DFT results

crystal  space group  method  result
cubic Pd6In2B (palladium indium boride)  Fm-3m  r²SCAN  orbital-resolved DOS at E_F for Pd 4d (eV⁻¹ per Pd atom) 0.29; orbital-resolved DOS at E_F for In 5s (eV⁻¹ per In atom) 0.029; orbital-resolved DOS at E_F for In 5p (eV⁻¹ per In atom) 0.49; orbital-resolved DOS at E_F for B 2p (eV⁻¹ per B atom) 0.26
orthorhombic TiAsTe  Immm  r²SCAN  volume-normalised absorption cross-section of a small spherical particle in water over 400–700 nm 9.7 μm²/μm³; volume-normalised absorption cross-section of a small spherical particle in water over 700–1350 nm 3.7 μm²/μm³